Simulation summary

| Formula | Case | Functional | Remark | Result |
|---|---|---|---|---|
| amorphous phase of In-Ga-Zn-O with 1:1:4 cation stoichiometry | O atom (bonded to 2 In and 2 Zn; 2.39 Å from the defect) at an O vacancy with one H 4.2 Å away (charge -1; as H on metal; the missing O was bonded to 1 In and 3 Zn; the metals nearest to the vacant site are Ga at 1.5 Å, In at 1.8 Å, Zn at 2.5 Å, Zn at 2.6 Å and Zn at 3.3 Å) | HSE06 on r²SCAN geometries | such values missed their lab check; a learned potential made the glass; metals trap two of the electrons, and in HSE06 such forms are almost never as stable as charge +1 | electric quadrupole coupling constant C_Q of the O-17 nucleus -3.90 MHz |
| (111) face of bare nickel | ordered monolayer of the phosphonic acid C11H26NO3P (R-PO(OH)2 → RPO3H* + ½ H2, R = 11-aminoundecyl), surface density 4.81 molecules per nm², 1 in each cell | rev-vdW-DF2 | not checked against measurements; uncertain by about 0.2 μB | coating-induced spin moment change of the ferromagnetic slab 0.2 μB per molecule |
| reaction Al(C2H5)2(Cp)* → Al(C2H5)(Cp)* + C2H5* on Al/Cu-terminated θ-CuAl2(101) | - | rev-vdW-DF2 | this method puts whole depositions too far uphill | surface reaction energy ΔE, each adsorbate in its own cell -0.15 eV |
| 6-layer MoS2 with AbA BcB AbA BcB CaC BcB stacking | stacking listed bottom to top, anions in uppercase | DFT-LDA | not checked against measurements | cell parameter a (kept at the isolated-layer value) 3.120 Å; potential step (top vacuum minus bottom vacuum) -82.4 mV; out-of-plane dipole moment per unit area P_2D (positive upward) -0.730 pC/m |